Computed values

Within r2SCAN ΔSCF on r2SCAN+rVV10 geometries, a C atom (in C2H5O3Zn; bonded to 2 H, O and C) of the adsorbed product of the step O-ZnEt* + O3 → O-Zn(OOOEt)* (earlier: ZnEt2 binds at O-H and loses Et as C2H6) on hydroxylated wurtzite ZnO(0001), with 5.6 bridging OH per nm² (coverage 0.92 per nm²) (remark: not checked against measurements; the slab has an unscreened polarization field; the product may have lower forms) is found to have a core-level C 1s binding-energy shift (relative to C bonded to 3 H and C in gaseous ZnEt2) of -0.62 eV, an initial-state part of the C 1s shift (relative to C bonded to 3 H and C in gaseous ZnEt2) of 0.51 eV and a final-state (screening) part of the C 1s shift (relative to C bonded to 3 H and C in gaseous ZnEt2) of -1.13 eV.